DFT results

## Fe3TlSe3 in P63/m, spins ferromagnetic
GGA-PBE results
density of states within about 0.4 eV of the Fermi level: 0.586 states/eV per atom
spin polarisation near the Fermi level: 39.27 %
largest spin moment on one atom: 2.033 μB

## AlIn2Sc2N5 in C2/m, +1.5% [010] uniaxial strain
CHGNet 0.3.0 (machine-learned potential) results
volume: 12 Å³ per atom

## TiRuO4 in Pmn21, -2.25% uniaxial strain along [001]
GGA-PBEsol results
remark: doubtful
density of states within about 0.4 eV of the Fermi level: 0.429 states/eV per atom
spin polarisation near the Fermi level: -4.60 %

## Pb2Fe2La in I4/mmm
MS2 results
magnetic moment: 1.1 μB per atom

## Hf2TiS6, sheet
HSE results
ionization energy: 6.6 eV

## SrCO3 in Pnma
SCAN results
electron effective mass: 0.59 electron masses

## TiSiC2 in R3m
optB88-vdW results
hole mass (harmonic mean over directions): 1.417 m_e

## rock-salt InN, at the lattice parameters of HfN
WC results
computed band gap: 0.5 eV
observed: unstrained InN (wurtzite, P63mc): band gap = 0.69 eV (298 K)

## TaTiSi2 in R-3m
PET-MAD-S 1.6 (machine-learned potential) results
bulk modulus: 139 GPa

## SnVS4 in C2/m
GGA-PBE results
magnetic moment: 0.1 μB per atom

## Cu5Pt in Cmmm
revTPSS results
density of states within about 0.2 eV of the Fermi level: 0.313 states/eV per atom

## HgAg2SiO4 in Pc, +1.6% [010] uniaxial strain
GGA-PBEsol results
energy relative to the unstrained cell: 0.626 meV/atom
uniaxial stress, positive in tension: 0.913 GPa

## Ba4Ti3O10 in Cmce, +2.4% uniaxial strain along [010]
GGA-PBE results
computed smallest direct gap: 2.037 eV

## Ni3CoSi8 in C2/m, -0.5% [010] uniaxial strain
GFN1-xTB (tight binding) results
volume: 15 Å³ per atom

## Li3Na2F5 in I4/mmm, under biaxial strain of +3% in the (001) plane
GGA-PBEsol results
electron effective mass: 0.77 electron masses

## TlNaSb2Se4 in C2/m
PBE0@PBE results
computed smallest direct gap: 1.571 eV